Within DFT-HSE06, interstitial Br in Mg2BrCl3 (space group R-3m) is found to have a charge-state transition level (+/0) referenced to the VBM of 2.51 eV, a charge-state transition level (+/0) under the CBM of 4.01 eV, a charge-state transition level (0/-) referenced to the VBM of 2.90 eV and a charge-state transition level (0/-) under the CBM of 3.62 eV.
Within r2SCAN+rVV10, AuTlSe₆ (space group P1̄) is found to have a V/N of 28.4 Å3/atom.
A (110)-oriented surface of potassium yttrium tungstate (KYW₂O₈) (space group C2/c) (terminated by O over 2 O) was studied in DFT-r2SCAN, where its O surface-atom displacement along the outward normal, referenced to the slab center equals 0.01 angstrom.
Within DFT-r2SCAN, a random solid solution of Ba₂V₁.₅As₀.₅O₇ (space group P1̄) is found to have an average V–O nearest-neighbor distance of 1.72 angstrom and an average As–O nearest-neighbor distance of 1.70 angstrom.
a (001)-oriented Cd₃Hg₂SeS₄ surface (space group I4̄m2) (terminated by half a layer of Hg over S, from the bulk band edges) was studied in r2SCAN+rVV10, where its electron affinity χ equals 5.18 eV.
Within DFT-r2SCAN, the (10-12) surface of Ca3Mg2Cu2As4 (space group P-3m1) (ending in half a plane of Ca over Cu) is found to have a surface formation energy of 0.79 J m-2.
A dilute Sn solute in L12 NiPt3 (space group Pm-3m) was studied in DFT-r2SCAN (remark: it replaces Ni; with a chemical potential of -0.31 eV for the replaced atom), where its solution enthalpy referenced to the pure solute element equals -0.98 eV.
An antimony–silicon defect pair (Sb_Si–Siᵢ) in c-silicon was studied in DFT-HSE06 (remark: the host may rearrange around Sb_Si–Si_i(-1)), where its binding energy for (Sb_Si-Siᵢ) (q = -1) from Sb_Si (q = +1) + Siᵢ (q = -1) + e⁻ (positive = bound) equals 0.59 eV.